First-principles data

We ran DFT (r2SCAN) on Fe substituting for Ru at the unstable stacking fault for [001] slip on the (110) plane of ruthenium aluminide [Pm-3m] (remark: this method probably overstates the magnetism) and found that its local magnetic moment on Fe in the site adjacent to the fault plane is 2.67 μ_B and its magnetic moment of Fe far from the fault is 2.79 μ_B.
We ran DFT (r2SCAN) on substitutional Fe on the In sublattice at an anti-phase boundary on (110) in indium arsenide [F-43m] (translated along the interface relative to the ideal geometry, total charge 0) and found that its local magnetic moment on Fe in the site adjacent to the fault plane is 3.63 μ_B and its magnetic moment of Fe far from the fault is 3.66 μ_B.
When In-site Fe at the (111) ISF in indium phosphide [F-43m] (defect charge of 0) is calculated with r2SCAN (VASP), the local magnetic moment on Fe in the site adjacent to the fault plane is 3.60 μ_B and the magnetic moment of Fe far from the fault is 3.60 μ_B.
When migration of the Fe interstitial in titanium disilicide [Fddd] (cell setting with a < b < c) is calculated with optB86b-vdW on r2SCAN geometries, the local magnetic moment on Fe in the transition state is 0.99 μ_B.
We ran DFT (r2SCAN) on iron at a substitutional copper site at the extrinsic stacking fault on the (111) plane in copper [Fm-3m] (remark: an electronic state is unsure) and found that its local magnetic moment on Fe in the site adjacent to the fault plane is 2.98 μ_B and its magnetic moment of Fe far from the fault is 2.96 μ_B.
We ran DFT (r2SCAN) on Fe substituting for Ta at the (112) coherent twin boundary in tantalum [Im-3m] (after shear displacement parallel to the boundary plane, starting from the ideal structure) and found that its local magnetic moment on Fe in the site adjacent to the fault plane is 2.29 μ_B and its magnetic moment of Fe far from the fault is 1.74 μ_B.
We ran DFT (r2SCAN) on substitutional Fe on the Sc site at a superlattice intrinsic stacking fault on the (111) plane in scandium trialuminide [Pm-3m] (displacement vector 1/3[-1-12]) and found that its local magnetic moment on Fe in the site adjacent to the fault plane is 2.63 μ_B and its magnetic moment of Fe far from the fault is 2.70 μ_B.
We ran DFT (r2SCAN) on iron on a gallium site at an I2-type (0001) stacking fault in gallium nitride [P6_3mc] (defect charge of 0) and found that its local magnetic moment on Fe in the site adjacent to the fault plane is 3.89 μ_B and its magnetic moment of Fe far from the fault is 3.91 μ_B.